{"formula": "ordered MoSi0.5Ge1.5 (010)", "sg": "Cm, monoclinic", "case": "8.2 Å film", "xc": "DFT (PBEsol)", "work function [eV]": 4.8}
{"formula": "BiO8SbSc2", "sg": "Immm, orthorhombic", "xc": "hybrid DFT (HSE06)", "bulk modulus [GPa]": 183}